| Formula | Symmetry | System | Functional | Calculated bandgap energy [eV] | lab value |
|---|---|---|---|---|---|
| tetragonal Sr₂Pd₃CuBi₄ | P-4m2 | - | HSE06 | 0.0 | - |
| monoclinic ZnV₂O₂F₈ | C2/m | external pressure of 1 GPa | HSE06 | 5.1 | - |
| orthorhombic CSe₂ (carbon diselenide) | Pnma | external pressure of 2 GPa | B1WC | 2.6 | - |
| cubic Ge₃Cl₈ | F-43c | - | evGW0@r2SCAN | 6.6 | - |
| trigonal PdV₇Ge₄ | P-3m1 | - | HSE06 | 0.0 | - |
| orthorhombic PbSnS₂ | Amm2 | - | HSE06 | 1.0 | PbSnS2 (Pnma): optical gap = 1.05 eV |
| tetragonal SrInN | P4/nmm | - | revTPSS | 0.0 | - |
| tetragonal CaScSb₂ | I4/mmm | +3.6% equibiaxial strain in (001), other strain components zero | r2SCAN+rVV10 | 0.0 | - |
| Zr4VMo5Ir2 | Amm2 | +1.2% shear strain between [100] and [001] | PBEsol | 0.0 | - |
| hexagonal SrNiSe₃ | P6₃mc | - | HSEsol | 0.0 | - |
| hexagonal NaSnSb | P6₃mc | - | PBEsol+SOC | 0.0 | - |
| CdZnTe2 | Aem2 | - | HSE06 | 1.8 | - |